compound & system & functional & remark & infrared intensity (per cell, field normal to the surface) [km/mol] \\
\hline
clean 2×1-reconstructed Si(001) surface & band of the scissor of SiH2 bonded to two Si (one mode per cell) at the reacting site after the step SiH2(g) → SiH2* (at the two atoms of one dimer (bare Si and bare Si)), in-plane cell area of 2.4 nm² & PBEsol & not checked against measurements; the product may have lower forms & 52 \\
OH-terminated α-cristobalite SiO2(101) with 4.9 single Si-OH groups per nm² & band of the rock of CH3 bonded to N (the 2nd highest in wavenumber of 3 such; one mode per cell) at the reacting site after the step O-Hf(C5H5)(NMe2)2* → O-HfH(C5H5)(NMe2)* + MeN=CH2 (earlier: HfCp(NMe2)3 binds at O-H and loses NMe2 as HNMe2), in-plane cell area of 1.6 nm² & PBEsol & not checked against measurements; the product may have lower forms & 0.0 \\